First-principles data

Within optB88-vdW//r²SCAN+rVV10, the reaction C3H8ClSi* + H2 → SiMe3Cl + H* at a full inhibitor layer of chlorotrimethylsilane (bound by SiMe3Cl → SiC3H8Cl* + ½ H2; 1.9 per nm²) on clean (0001) surface of ruthenium (1.57 nm² cell) (remark: r2SCAN+rVV10 missed its lab check on layers' densities and losses; some of the layer's molecules broke further as it was packed; the reference surface relaxed to a lower form; the surface rearranged as it relaxed) is found to have a reaction energy (from the separated reactants to the separated products) of -0.12 eV and a reaction energy (from the separated reactants to the separated products, with the surface annealed) of -0.37 eV.
The reaction OH* + Hacac → acac* + H2O (Hacac = acetylacetone (enol)) on amorphous WO3 with 4.1 × 10¹⁴ OH/cm² (model of W native oxide) (1.46 nm² cell) was studied in r²SCAN+rVV10 (remark: this method missed its lab check on barriers; one patch of a glass that a learned potential made), where its activation barrier (from the adsorbed state) equals 1.38 eV and its transition-state energy (relative to the separated reactants) equals 0.26 eV.
Within r²SCAN+rVV10//rev-vdW-DF2, the reaction N2H4* → 2 NH2* on Mo/N-terminated β-Mo2N(001) (remark: the same calculation in rev-vdW-DF2 missed its lab check) is found to have an activation barrier from the adsorbed reactant of 0.31 eV and an energy of the transition state relative to the gas-phase reactant of -1.60 eV.
Within rev-vdW-DF2, the polar AbA BcB configuration of parallel bilayer MoS2 (under a vertical pressure of 2 GPa, sites lettered from the bottom, anions in capitals) (remark: not checked against measurements) is found to have an electrostatic potential step (vacuum above minus below) of -91.1 mV, an interlayer shear mode of rigid layers of 29.6 cm-1, an interlayer breathing mode of rigid layers of 49.6 cm-1, a splitting of the top two valence bands at K of 101 meV and a mean electrostatic potential at the upper layer's atoms minus the lower's of -88.3 mV.
Zn(C2H5)F adsorbed on the Rh(111) surface was studied in r²SCAN+rVV10//rev-vdW-DF2 (remark: the same calculation in rev-vdW-DF2 missed its lab check; some starts fell apart, so it may be short-lived; the slab's lower magnetic state isn't used), where its adsorption energy (negative if bound) equals -1.72 eV and its formation energy (against Zn(s), CH4(g), HF(g) and H2(g)) equals 0.38 eV.
Within HSE06 (relaxed in HSE06), one F atom replacing one O atom in amorphous In-Ga-Zn oxide (In:Ga:Zn atomic ratio 5:1:6) (at an O site originally bonded to Zn at 1.97 Å, In at 2.05 Å, In at 2.12 Å, Zn at 2.33 Å, Fermi level at the conduction band minimum, against ½F2 and ½O2) (remark: a learned potential made the glass; not checked against measurements; one site in one model; includes a lasting rearrangement of the glass) is found to have a formation energy (charge -1) of 1.23 eV.
Within HSE06 on r²SCAN+rVV10 geometries, GaN (wurtzite), Sc content 25% of cation sites ((0001) film at -1% biaxial strain, one quasi-random Ga36Sc12N48 cell, uniform polarization reversal through the layered hexagonal structure) (remark: not checked against measurements) is found to have a switching barrier of 448.3 meV per formula unit.
The (310) surface of W (Im-3m) (unreconstructed, vicinal to (110)) was studied in r²SCAN+rVV10 on rescaled PBEsol geometries (remark: not checked against measurements), where its work function equals 4.19 eV. Experiment gives it a work function of 4.5 eV ((310) face, cold field emitter).
Within r²SCAN+rVV10//rev-vdW-DF2, surface-bound Pt(CH3)2 on PtSi (011) in the b < a < c axis setting, Si-terminated (remark: the same calculation in rev-vdW-DF2 missed its lab check; a pose with a barely broken bond is lower; some starts fell apart, so it may be short-lived) is found to have a formation energy (against Pt(s), CH4(g) and H2(g)) of 0.64 eV.
Within PBEsol on HSE06 geometries, a vacancy of Ge in rutile GeO2 (P42/mnm) (charge -2, spin 1, about Ci symmetry, nucleus: O with 3 Ge at 1.86 to 1.93 Å, 2.55 Å from the atom with the most spin, mean of 2 alike) is found to have an isotropic ¹⁷O hyperfine coupling a of -1.35 MHz, an axial ¹⁷O hyperfine coupling b (A∥ = a + 2b) of -3.02 MHz, a quadrupole coupling eQVzz/h of ¹⁷O of 7.02 MHz and a net spin on the atom (in its Voronoi cell) of 0.040 electrons.
An O atom (bonded to 2 Ga and 1 Zn; 3.17 Å from the defect) at interstitial H (charge +1; as a hydroxyl; nearest metals Zn at 2.4 Å, Ga at 2.4 Å, In at 2.7 Å, Zn at 3.1 Å and In at 3.1 Å) in amorphous phase of In-Ga-Zn-O with 1:3:2 cation stoichiometry was studied in HSE06 on r²SCAN geometries (remark: such values missed their lab check; a learned potential made the glass), where its quadrupole coupling C_Q of ¹⁷O equals 5.35 MHz.
Within r²SCAN+rVV10 with HSE06 band edges, F_Sb in indium(III) antimonide (InSb) (with the pure elements as reservoirs) (remark: an unsure finite-size correction; not checked against measurements) is found to have a formation energy with Fermi level in mid gap of -1.58 eV and a most stable charge with Fermi level in mid gap of 0.00 e.